First-principles data

Crystal  Symmetry  Functional  Remark  Net moment [μB/atom]
Ba$_{16}$Zr$_7$RuO$_{32}$  P4/mmm  r²SCAN0  the magnetic order is undecided  0.0